hydroxylated (010) face of beta-Ga2O3 bearing 5.8 terminal and 5.8 bridging OH groups per square nanometer, Ti atom (in Cl3Ti; bonded to 3 Cl, and to 3 O of the surface) of the adsorbed product of the step O-H* + TiCl4 → O-TiCl3* + HCl, θ = 0.73 nm⁻² by r2SCAN ΔSCF on r2SCAN+rVV10 geometries (remark: not checked against measurements; the product may have lower forms; less sure for a transition metal in a compound) => initial-state contribution to the Ti 2p3/2 core-level shift relative to Ti bonded to 4 Cl in gas-phase TiCl4 -0.08 eV
clean anatase TiO2(101) surface, surface Ti atom (bonded to 5 O, and to N of the adsorbate; 0.6 Å below the adsorbate-free surface's top heavy atom) beside intact adsorbed SiMe3(NMe2), θ = 0.86 nm⁻² by r2SCAN ΔSCF on r2SCAN+rVV10 geometries (remark: its lab check passed, but had no case like this; less sure for a transition metal in a compound) => Ti 2p3/2 CLS in the initial-state approximation, relative to the substrate peak -0.07 eV
Al2O3 (amorphous, 7.2 surface OH per nm²), Ti atom (in Cl3Ti; bonded to 3 Cl, and to O of the surface) of the adsorbed product of the step O-H* + TiCl4 → O-TiCl3* + HCl, θ = 0.90 nm⁻² by r2SCAN ΔSCF on r2SCAN+rVV10 geometries (remark: not checked against measurements; one small patch, and a learned potential made the glass; the surface is metastable, as it has a lower form; the product may have lower forms; less sure for a transition metal in a compound) => initial-state contribution to the Ti 2p3/2 core-level shift relative to Ti bonded to 4 Cl in gas-phase TiCl4 -1.32 eV